DFT results

- cesium thallium telluride CsTlTe2 [I4/mcm]: r2SCAN+rVV10 theoretical density 6.24 g/cm3, cohesive energy 2.73 eV atom⁻¹